Calculated properties

Formula, Space group, Theory, Result
Li24CuZn7P4, P3m1, DFT (r2SCAN), ρ_calc 2.69 g/cc; E_compound − E_competing phases 45 meV/atom; cohesion energy 2.22 eV per atom; density of states at the Fermi energy 0.16 per eV per atom
strontium nitride fluoride, "R-3m, No. 166", hybrid DFT (HSE06), computed minimum vertical gap between the valence and conduction bands 2.77 eV; computed band gap including spin-orbit coupling 2.65 eV
Pb31TeSe32, "Cm, No. 8", HSEsol, average volume per atom 28 Å3/atom
Cu5Ir9Ni4Mg2, "R3m, No. 160", DFT (r2SCAN), largest atomic magnetic moment 0.40 μB; net magnetization 0.01 T; unsigned degree of spin polarisation at EF 7 %